Computed values

| crystal | symmetry | case | functional | result |
|---|---|---|---|---|
| AlScO3 | R3c | - | DFT (r2SCAN) | theoretical bandgap energy 5.26 eV |
| Co2HfGe | Fm-3m | (210) surface | DFT (r2SCAN) | surface energy γ 2.32 J/m^2 |